First-principles data

We ran DFT-LDA on CdZrN2 (space group No. 141) and found that its direction-averaged hole mass m_h (harmonic mean) is 0.579 m_e, its G_H is 89.74 GPa, its isotropic Young's modulus in the Voigt–Reuss–Hill (VRH) scheme is 233.9 GPa, its c11 is 360.6 GPa and its c12 is 176.9 GPa.

We ran rev-vdW-DF2 on As4Te3S3 (space group No. 8) (remark: doubtful) and found that its direction-averaged hole mass m_h (harmonic mean) is 0.838 m_e.

We ran GGA-PBEsol on MgCN2 (space group No. 166) and found that its direction-averaged hole mass m_h (harmonic mean) is 1.176 m_e.

We ran GGA-PBEsol on CsLiTeBr4Cl2 (space group No. 5) (at 8 GPa) and found that its direction-averaged hole mass m_h (harmonic mean) is 0.695 m_e.

When K2ZrF6 (space group No. 189) is calculated with r²SCAN (remark: doubtful), the direction-averaged hole mass m_h (harmonic mean) is 7.630 m_e.

We ran DFT-LDA on MgZrCoIn (space group No. 216) and found that its direction-averaged hole mass m_h (harmonic mean) is 1.109 m_e, its G_H is 53.34 GPa, its isotropic Young's modulus in the Voigt–Reuss–Hill (VRH) scheme is 140.4 GPa, its c11 is 171.5 GPa and its c12 is 105.4 GPa.

We ran HLE16 on GaBr2I (space group C2/m) (at 2 GPa) (remark: doubtful) and found that its direction-averaged hole mass m_h (harmonic mean) is 3.935 m_e.

When Sn3PtS7Te (space group No. 160) (+2% [0001] uniaxial strain) is calculated with GGA-PBEsol, the direction-averaged hole mass m_h (harmonic mean) is 0.808 m_e, the E(ε) − E(0) is 2.615 meV/atom and the axial stress under uniaxial loading (tensile positive) is 1.808 GPa.

When Ag2Al2S3Te (space group No. 5) (+0.8% [001] uniaxial strain) is calculated with GGA-PBEsol, the direction-averaged hole mass m_h (harmonic mean) is 0.429 m_e, the E(ε) − E(0) is 0.161 meV/atom and the axial stress under uniaxial loading (tensile positive) is 0.299 GPa.

When ZrMo2O8 (space group C2/m) is calculated with rev-vdW-DF2, the direction-averaged hole mass m_h (harmonic mean) is 2.400 m_e.

We ran DFT-LDA on α-PbO (space group No. 129) (-1% [100] uniaxial strain) (remark: doubtful) and found that its direction-averaged hole mass m_h (harmonic mean) is 2.043 m_e.

We ran AK13 on Pb3GeO5 (space group No. 215) (remark: doubtful) and found that its direction-averaged hole mass m_h (harmonic mean) is 0.823 m_e.

We ran TASK on Li6UO6 (space group No. 166) (biaxially strained by +1% in the (0001) plane) (remark: doubtful) and found that its direction-averaged hole mass m_h (harmonic mean) is 2.482 m_e.

When NiAs-type MgTe (space group No. 194) is calculated with TPSS, the direction-averaged hole mass m_h (harmonic mean) is 0.330 m_e.

When Al2B4NAs5 (space group No. 8) is calculated with r²SCAN (remark: doubtful: the gap is so narrow that the bands may be inverted), the direction-averaged hole mass m_h (harmonic mean) is 0.307 m_e.

We ran r²SCAN on ScInPbCl6 (space group No. 149) (keeping the ScInPbBr6 lattice) and found that its direction-averaged hole mass m_h (harmonic mean) is 1.621 m_e.

When MgSe2 (space group Pa-3) (on the lattice of MgTe2) is calculated with rSCAN (remark: doubtful), the direction-averaged hole mass m_h (harmonic mean) is 0.962 m_e.

When Li3NbO4 (space group P2/c) is calculated with mBJ (remark: doubtful), the direction-averaged hole mass m_h (harmonic mean) is 2.246 m_e.

We ran MVS on Tl4CdHgSi2Se8 (space group No. 111) (keeping the Tl4CdHgSi2Te8 lattice) and found that its direction-averaged hole mass m_h (harmonic mean) is 1.017 m_e and its median optical transition energy E_med is 4.984 eV.

When wolframite-type GaTaO4 (space group P2/c) (+2% biaxial strain in the (010) plane) is calculated with GGA-PBEsol (remark: doubtful), the direction-averaged hole mass m_h (harmonic mean) is 2.702 m_e.

We ran r2SCAN+rVV10 on SnZnSeTe (space group No. 186) and found that its direction-averaged hole mass m_h (harmonic mean) is 0.250 m_e.

We ran r²SCAN on PbZn7O8 (space group P3m1) (+4.5% biaxial strain in the (0001) plane) and found that its direction-averaged hole mass m_h (harmonic mean) is 1.367 m_e and its mean in-plane stress σ_∥ (positive = tensile) is 7.909 GPa.

We ran AM05 on PNO (space group Cc) and found that its direction-averaged hole mass m_h (harmonic mean) is 1.394 m_e, its G_H is 51.26 GPa, its isotropic Young's modulus in the Voigt–Reuss–Hill (VRH) scheme is 116.7 GPa, its Poisson's ratio from the Hill-averaged bulk and shear moduli is 0.138 and its polycrystalline longitudinal elastic wave velocity v_l is 6.698 km s⁻¹.

When Na2ZnGeTe4 (space group No. 82) (keeping the Na2ZnSnTe4 lattice) is calculated with GGA-PBEsol (remark: doubtful: it relaxed to a cell whose proportions differ from the given one's by over 8%), the direction-averaged hole mass m_h (harmonic mean) is 0.372 m_e.